1. Cs$_{6}$TeSO$_{8}$F$_{2}$ (space group F$\bar{4}$3m, cubic): PBEsol (remark: doubtful: the cell and its end members may not have kept one structure) enthalpy of mixing ΔH$_{mix}$ from the P$\bar{4}$3m end members Cs$_{3}$TeO$_{4}$F and Cs$_{3}$SO$_{4}$F 7.466 meV/atom